Simulation summary

K6OBr4 (R-3c) by r²SCAN => E<sub>form</sub> -1.85 eV per atom